{"formula": "lone Ti adatom on stepped Co(0001) at the B step (triangular microfacet)", "xc": "transition-state theory on RPBE", "remark": "the same calculation in r2SCAN+rVV10 missed its lab check on barriers; the search for paths was incomplete", "hopping rate per path along the step edge, at its foot, at 25 °C [s⁻¹]": 3.9e+10, "hopping rate per path along the step edge, at its foot, at 100 °C [s⁻¹]": 8.5e+10}
{"formula": "lone Ni adatom at a square-microfaceted A step on Re(0001)", "xc": "transition-state theory on r2SCAN+rVV10", "remark": "this method missed its lab check on barriers", "hopping rate per path along the step edge, at its foot, at 25 °C [s⁻¹]": 0.00031, "hopping rate per path along the step edge, at its foot, at 100 °C [s⁻¹]": 0.60, "hopping rate per path along the step edge, at its foot, at 250 °C [s⁻¹]": 3300, "hopping rate per path along the step edge, at its foot, at 400 °C [s⁻¹]": 390000}
{"formula": "lone Pd adatom on stepped Au(111) at the B step (triangular microfacet)", "xc": "transition-state theory on r2SCAN+rVV10", "remark": "this method missed its lab check on barriers", "hopping rate per path along the step edge, at its foot, at 25 °C [s⁻¹]": 54000, "hopping rate per path along the step edge, at its foot, at 100 °C [s⁻¹]": 1.8e+06, "hopping rate per path along the step edge, at its foot, at 250 °C [s⁻¹]": 9.8e+07, "hopping rate per path along the step edge, at its foot, at 400 °C [s⁻¹]": 8.9e+08}
{"formula": "lone Fe adatom at a square-microfaceted A step on Ag(111)", "xc": "transition-state theory on r2SCAN+rVV10", "remark": "this method missed its lab check on barriers", "hopping rate per path along the step edge, at its foot, at 25 °C [s⁻¹]": 4.1e+06, "hopping rate per path along the step edge, at its foot, at 100 °C [s⁻¹]": 6.3e+07, "hopping rate per path along the step edge, at its foot, at 250 °C [s⁻¹]": 1.4e+09, "hopping rate per path along the step edge, at its foot, at 400 °C [s⁻¹]": 8.2e+09}
{"formula": "lone Au adatom at a square-microfaceted A step on Zn(0001)", "xc": "transition-state theory on PBEsol with r2SCAN+rVV10's prefactor", "remark": "the same calculation in r2SCAN+rVV10 missed its lab check on barriers", "hopping rate per path along the step edge, at its foot, at 25 °C [s⁻¹]": 2.7e+06, "hopping rate per path along the step edge, at its foot, at 100 °C [s⁻¹]": 4.1e+07, "hopping rate per path along the step edge, at its foot, at 250 °C [s⁻¹]": 9e+08, "hopping rate per path along the step edge, at its foot, at 400 °C [s⁻¹]": 5e+09}